Simulation summary

| Formula | Symmetry | Method | DOS at the Fermi level [per eV per atom] |
|---|---|---|---|
| CaInSb | Cmcm | r2SCAN+rVV10 | 0.065 |
| Sr5Ge2Si | I4/mcm | r2SCAN meta-GGA | 0.27 |
| Ba$_{6}$Rh$_{2}$PtAg | R3 | r2SCAN meta-GGA | 0.71 |
| RuIr$_{6}$Ga | P4/mmm | r2SCAN meta-GGA | 0.56 |
| L12 UIr$_{3}$ | - | r2SCAN meta-GGA | 0.97 |
| LaMg$_{2}$Ga$_{2}$ | I4/mmm | r2SCAN meta-GGA | 0.33 |
| Mn$_{4}$CoGaN$_{2}$ | P$\bar{6}$m2 | r2SCAN meta-GGA | 0.44 |
| La$_{2}$ZnAs$_{4}$ | I$\bar{4}$m2 | r2SCAN meta-GGA | 0.30 |
| MgRh2Sn | P4/mmm | r2SCAN meta-GGA | 0.26 |
| MgPd$_{2}$Zn$_{2}$ | P4/mbm | r2SCAN meta-GGA | 0.32 |
| LaPd$_{4}$Al | Cmmm | r2SCAN meta-GGA | 0.29 |
| Hf$_{4}$SbAsP$_{2}$ | P$\bar{6}$m2 | r2SCAN meta-GGA | 0.21 |